Calculations on TlSbO₂ [#15] with r²SCAN yield a shear modulus of 14 GPa and a Young's modulus of 33 GPa.
With r²SCAN, we obtain for a neutral Ni vacancy in Ti6Ni17Ge4Si3 [Fmm2] a change of the net moment by a vacancy of 0.00 μB.
With an estimate of Ce³⁺'s light (r2SCAN+U ΔSCF and a learned potential's force constants), we obtain for strontium aluminum nitride (Sr₃Al₂N₄) [#52] an estimated Stokes shift of Ce³⁺ of 0.22 eV and an estimated width of each of Ce³⁺'s two emission bands at 300 K of 190 meV.
With r2SCAN+U, we obtain for zinc vanadium oxide (Zn₃V₅O₁₅) [#2] (remark: the magnetic order is undecided) a largest atomic moment of 0.70 μB, a magnetisation of 0.04 T and a lead of parallel spins over the best other order of 0.0 meV per magnetic atom.
With r2SCAN+D4, we obtain for H₂Si₂O₃ [#160] an exfoliation energy of 7.6 meV/Å².
With r²SCAN, we obtain for lithium titanium nitride (Li₂Ti₄N₅) [#12] a net magnetic moment of 0.0 μB per atom.
With r2SCAN+rVV10, we obtain for LiGa₃Al₂Te₂Se₆ [#5] a bulk modulus of 38 GPa.
With r²SCAN, we obtain for the Fe-Tc-In compound Fe₂TcIn [#63] a volume of 16 Å³ per atom.
Calculations on zirconium molybdenum germanide (Zr₄MoGe₃) [#140] with LDA yield a density of 8.01 g/cm³, an energy above competing phases of 40 meV/atom and a states at Fermi level of 0.45 per eV per atom.
With r²SCAN, we obtain for Ti2CuZnSi2 [Pmn21] a formation energy of -0.5 eV per atom.
Calculations on the (010) surface plane of perite (PbBiO₂Cl) with r²SCAN yield an ionization potential of 6.5 eV.
With r²SCAN, we obtain for Ba₂CeYTi₂N₆ [#4] (remark: the magnetic order is undecided) a largest atomic moment of 0.88 μB, a magnetisation of 0.06 T and a lead of parallel spins over the best other order of -1 meV per magnetic atom.
With the study of a defect (r2SCAN+rVV10, against HSE06's band edges), we obtain for As replacing Se in BiW₂Se₃SBr₂Cl [#5] a defect's formation energy in mid-gap, under the growth that favours it of 0.43 eV.
With r2SCAN+rVV10, we obtain for Cs₆Ga₁₇Ge₄As₁₃ [#216] a net magnetic moment of 0.0 μB per atom.
With r²SCAN, we obtain for interstitial He in sodium tantalum nitride (NaTaN₂) [#33] a binding energy of one added He atom of -0.65 eV, a volume that one added He atom takes up of 4.9 Å³ and a change of the cell's net moment with one He atom added of 0.00 μB.
With r²SCAN, we obtain for Ti2O2N [R-3m] a density of 4.22 g/cm³, an energy above competing phases of 140 meV/atom, a cohesive energy of 6.60 eV/atom and a states at Fermi level of 0.46 per eV per atom.